First-principles data

With PBE+D3(BJ), we obtain for neutral v_Pt (site 2 of 5) in ordered PtS0.8Se1.2 (P1) (30 atoms/cell) a D(E) averaged from about 0.4 eV below to about 0.4 eV above EF of 0.329 states/eV per atom.